Calculated properties

AgBiO2 (P4mm) by SevenNet-l3i5+D3(BJ) (machine-learned potential) => volume 15.2 Å³/atom